## Ga_i in a-SiN:H ([H] = 20 at.%), q = +1, average of the lowest-energy sites of the cells
r2SCAN results
remark: this method missed its lab check; the glass is a bond-switching model; the guest binds to a flaw of the glass in some cells
shortest Ga–X distance (X = any atom): 1.73 angstrom

## O in an interstitial site of the Σ3 (112)[1-10] symmetric tilt boundary of CsCl-type RuAl, boundary loaded with 4.59 solute atoms per nm²
r2SCAN + Landauer transport results
remark: this method missed its lab check on pure metals' clean boundaries
change in specific resistance relative to the clean grain boundary: 0.632 fΩ m²
Sharvin-corrected specific resistance: 1.29 fΩ m²
average reflection probability R: 63.8 %
Landauer conductance per unit area: 0.4954 ×10¹⁵ S/m²

## water-solvated [Hf(C2H2O3)(OH)2(H2O)3] complex, pentagonal bipyramidal, singlet, ligand bound by 1 alcohol O and 1 carboxyl O; ligand, in any protonation state: glycolate
B3LYP-D4/C-PCM with 12 explicit outer waters results
mean bond length from Hf to the ligand's alcohol O: 2.077 Å
⟨r(Hf–O_carboxyl)⟩: 2.209 angstrom
mean Hf–O(hydroxo) distance: 2.075 angstrom
mean Hf–O(water) bond distance: 2.293 angstrom
number of hydrogen bonds accepted from the solute by outer-shell water molecules: 7
number of hydrogen bonds accepted from outer-sphere water molecules: 7

## oxygen vacancy in low-density amorphous InGaZnO4 (5.24 g/cm³), mean across samples
r2SCAN + transition-state theory results
remark: a learned potential made the glass; not checked against measurements
log10 of the defect diffusion coefficient in cm²/s for charge state +2 at 100 °C: -22.3
log10 of the defect diffusion coefficient in cm²/s for charge state +2 at 200 °C: -17.8
log10 of the defect diffusion coefficient in cm²/s for charge state +2 at 300 °C: -14.9
log10 of the defect diffusion coefficient in cm²/s for charge state +2 at 400 °C: -12.9

## monoclinic hafnium oxide [P21/c], As-for-Hf substitution, spin state with total moment 0 μB for defect charge +1 and 1 μB for defect charge 0
r2SCAN results
remark: one charge is never the lowest (negative U); the host also self-traps holes; such energies were too low in their lab check
vertical photoluminescence energy for hole capture at charge 0: 0.19 eV
vertical absorption energy for exciting a valence band electron to the defect at charge +1: 3.95 eV

## gaseous GaMe3(AsH3), name: (arsine)trimethylgallium
ωB97X-D3(BJ) results
zero-point vibrational energy: 3.583 eV

## P_Ti at the (113) twin boundary in C54 TiSi2, substituting on the most compressed Ti site, one solute atom per 0.72 nm², with a the shortest axis and c the longest
r2SCAN results
remark: not checked against measurements; the solute relaxes over 1 Å off that site
segregation energy relative to a substitutional site in bulk TiSi2 (negative = favorable segregation): -1.14 eV

## clean (110) facet of W, reaction MoO2Cl2 → MoO2Cl* + Cl* at a full inhibitor layer of acetylacetone (enol) (bound by Hacac → C5H7O2* + ½ H2; 2.7 per nm²), cell footprint 1.48 nm², gas pressure set to 10 Pa
transition-state theory on r2SCAN+rVV10 results
remark: not checked against measurements; from a constrained structure, not a true saddle; the top may be a constrained point on the way into the layer; with estimated vibrations
log10 of the attempt frequency for reaction from the adsorbed state in s⁻¹ at 400 °C: 12.2
log10 of the rate constant from the adsorbed state in s⁻¹ at 400 °C: 6.8

## CH3 on Al-terminated Al3Ta(110)
rev-vdW-DF2 results
remark: this method missed its lab check on binding energies
ΔG_ads (harmonic approximation, 200 °C, 10 Pa): -0.99 eV
ΔG_ads (harmonic approximation, 300 °C, 10 Pa): -0.77 eV
ΔG_ads (harmonic approximation, 400 °C, 10 Pa): -0.55 eV

## a-SiO2 slab with 4.1 surface OH per nm², reaction BuNH2 → C4H10N* + H* (by N-H scission, opening one of the surface's Si-O bonds; BuNH2 = butylamine), 1.45 nm² of surface per supercell
r2SCAN+rVV10 results
remark: one patch of a glass that a learned potential made; the slab has a lower form
d_H-O (new bond, product state): 0.97 angstrom
d_N-Si (new bond, product state): 1.68 angstrom

## monoclinic ZrO2(-111) with a bridging hydroxyl coverage of 4.5 OH/nm², reaction O-Zr(NMe2)3* + O3 → O-Zr(NMe2)2(NMeCH2-OOOH)* (oxidant's insertion; following O-H* + Zr(NMe2)4 → O-Zr(NMe2)3* + HNMe2; the grafted Zr is bonded to two O of the surface), slab model with a 1.33 nm² lateral cell
transition-state theory on ωB97M-V//r2SCAN+rVV10 results
remark: not checked against measurements; a higher saddle may lie on the way; a lower path may exist; an electron probably moves on adsorption; one determinant describes ozone poorly; the surface has already gained unpaired spins
common logarithm of the rate constant in s⁻¹ for the adsorbed reactant to cross the barrier at 100 °C: -4.6
common logarithm of the rate constant in s⁻¹ for the adsorbed reactant to cross the barrier at 200 °C: -0.7
common logarithm of the rate constant in s⁻¹ for the adsorbed reactant to cross the barrier at 300 °C: 1.8
common logarithm of the rate constant in s⁻¹ for the adsorbed reactant to cross the barrier at 400 °C: 3.6

## reaction Ru(C2H5)Cp(CO)2* → Ru(cyclo[CCHCHCHCH])(C2H5)(CO)2* + H* on Ru(0001) precovered with 3.8 NH per nm², slab area 1.59 × 10⁻¹⁴ cm² per cell
optB88-vdW//rev-vdW-DF2 results
remark: the same calculation in rev-vdW-DF2 missed its lab check on clean surfaces' barriers; the barrier may be too high, as the path starts above the reactants' lowest state
activation energy (Ea) relative to the adsorbed reactant state: 0.65 eV
transition-state energy referenced to the vapour-phase reactant: -1.60 eV
ΔΔE_TS (covered − clean, each vs. gas phase): 0.74 eV